First-principles data

r2SCAN meta-GGA gives AgAu<sub>15</sub>Mg<sub>4</sub> [P4/mmm] an electrons per atom (filled shells, Ag 4d) of 9.9, a band centre from the Fermi level (filled shells, Ag 4d) of -4.60 eV, an electrons per atom (filled shells, Au 5d) of 9.8 and a band centre from the Fermi level (filled shells, Au 5d) of -4.75 eV.

r²SCAN+rVV10 gives Ba<sub>2</sub>H<sub>2</sub>O [Ibam] an electrons per atom (filled shells, Ba 5p) of 6.0, a band centre from the valence band top (filled shells, Ba 5p) of -11.06 eV, an electrons per atom (filled shells, O 2p) of 5.5, a band centre from the valence band top (filled shells, O 2p) of -0.87 eV, an electrons per atom (filled shells, H 1s) of 1.7 and a band centre from the valence band top (filled shells, H 1s) of -0.77 eV.

r2SCAN meta-GGA gives CoGa<sub>2</sub>Pt<sub>9</sub> [P4/mmm] an electrons per atom (filled shells, Ga 4p) of 2.1 and a band centre from the Fermi level (filled shells, Ga 4p) of -5.03 eV.

r2SCAN meta-GGA gives Ir<sub>2</sub>La<sub>6</sub>NRh [R3] an electrons per atom (filled shells, La 5d) of 1.9, a band centre from the Fermi level (filled shells, La 5d) of -2.22 eV, an electrons per atom (filled shells, La 4f) of 0.2, a band centre from the Fermi level (filled shells, La 4f) of -2.14 eV, an electrons per atom (filled shells, Rh 4d) of 8.4 and a band centre from the Fermi level (filled shells, Rh 4d) of -2.39 eV.